Simulation summary

Q: What does PBEsol give for the 180° domain wall on (10-10) in wurtzite MgTe (the zigzag inversion boundary IDB*, at -3% biaxial strain across the polar axis) (remark: not checked against measurements)?
A: The σ$_{DW}$ is 81.1 mJ/m², the energy barrier for domain-wall motion by one step, per unit area is 196.2 mJ/m² and the difference in polarization between the domains on either side of the wall is 95.7 μC cm⁻².

Task: estimate the a collision-limit estimate on ωB97M-V//PBE0-D3(BJ) result for the gas-phase reaction Ta(SiMe3)F4 → TaF4 + SiMe3 (remark: not checked against measurements).
Answer: upper-limit estimate of log10(k$_∞$ / s⁻¹) at T = 200 °C -8.2, upper-limit estimate of log10(k$_∞$ / s⁻¹) at T = 300 °C -3.5 and upper-limit estimate of log10(k$_∞$ / s⁻¹) at T = 400 °C -0.2

Task: estimate the B2GP-PLYP-D3(BJ)//ωB97X-D3(BJ) result for the gas-phase dissociation InO(OH) → InO + OH (remark: not checked against measurements).
Answer: bond dissociation energy D_0 3.09 eV

Q: What does r2SCAN on r2SCAN+rVV10 geometries give for a Si atom (in Cl2HSi; bonded to H and 2 Cl, and to Si of the surface) of the adsorbed product of the step Si-H* + SiHCl3 → Si-SiHCl2* + HCl on dimerized Si(100) (2×1) with a monolayer of H, one on each dimer atom (coverage 0.85 per nm²) (remark: the product may have lower forms)?
A: The Q$_{Bader}$ of Si (ground state) is 1.84 e, the QTAIM charge of Si in the presence of the core hole, including the hole's charge is 1.17 e and the number of electrons gained by the adsorbate on core-hole formation from Bader analysis, which overestimates the charge transfer is 0.63.

Q: What does RPBE give for atomic H adsorbed on Ir(111), with a quarter layer of O in fcc hollows (2×2) (coverage 0.98 per nm²)?
A: The shortest interfacial H-Ir bond, adsorbate H to substrate Ir is 1.60 angstrom.

Task: estimate the PBE0-D3(BJ)//ωB97X-D3(BJ) result for e + AsH$_2$I → I + AsH$_2$+ + 2e (dissociative ionization, gas phase) (remark: not checked against measurements).
Answer: thermodynamic threshold energy at 0 K 11.60 eV

Task: estimate the optB88-vdW//rev-vdW-DF2 result for CH$_2$CHCHCHCHCH(ads) on Cu(111) (remark: the same calculation in rev-vdW-DF2 missed its lab check).
Answer: formation energy relative to CH$_4$(g) and H$_2$(g) 6.89 eV

Task: estimate the a collision-limit estimate on ωB97M(2)//PBE0-D3(BJ) result for the gas-phase reaction SnCl3(NH2) → SnCl3 + NH2 (remark: not checked against measurements).
Answer: upper-limit estimate of log10(k$_∞$ / s⁻¹) at T = 200 °C -16.1, upper-limit estimate of log10(k$_∞$ / s⁻¹) at T = 300 °C -10.2 and upper-limit estimate of log10(k$_∞$ / s⁻¹) at T = 400 °C -6.1

Q: What does rev-vdW-DF2 give for free-standing 2H-WSe$_2$ monolayer with an adsorbed Co atom (remark: not checked against measurements)?
A: The formation energy of the neutral defect relative to hcp Co is 3.09 eV.

Q: What does r2SCAN ΔSCF on r2SCAN+rVV10 geometries give for a C atom (bonded to 3 C, and to Ru of the surface) of intact adsorbed benzaldehyde on bare Ru(0001) slab (coverage 0.99 per nm²) (remark: not checked against measurements)?
A: The core-level C 1s binding-energy shift (relative to C bonded to 3 C in gaseous benzaldehyde, after adding the adsorbate-free surface's work function) is -0.99 eV, the initial-state part of the C 1s shift (relative to C bonded to 3 C in gaseous benzaldehyde, after adding the adsorbate-free surface's work function) is 1.94 eV and the final-state (screening) part of the C 1s shift (relative to C bonded to 3 C in gaseous benzaldehyde, after adding the adsorbate-free surface's work function) is -2.93 eV.

Q: What does RPBE//rev-vdW-DF2 give for CH$_3$CH(CH$_2$)NCHCNC(CH$_2$)CH$_2$(ads) on Ni(111) (remark: the same calculation in rev-vdW-DF2 missed its lab check)?
A: The E$_f$ [CH$_4$(g)/NH$_3$(g)/H$_2$(g) reference] is 12.15 eV.

Task: estimate the HSE06 on r2SCAN geometries result for an O atom (bonded to 1 In and 3 Zn; 3.72 Å from the defect) at an O vacancy holding one H (charge +1; as H on metal; the missing O was bonded to 1 In, 1 Ga and 1 Zn; nearest metals Ga at 1.9 Å, Zn at 2.3 Å, In at 2.6 Å, Zn at 3.0 Å and In at 3.5 Å) in amorphous InGaZnO_x (In/Ga/Zn molar ratio 4/2/3) (remark: such values missed their lab check; a learned potential made the glass; the sign means little, as η is near 1).
Answer: ¹⁷O NMR quadrupolar coupling parameter C_Q -2.08 MHz